First-principles data

At the PBEsol level, a film, in (10-10) orientation, of lithium chloride (LiCl) (approximately 14 Å thick, with F on the outermost Cl sites) shows a calculated direct band gap of 5.700 eV.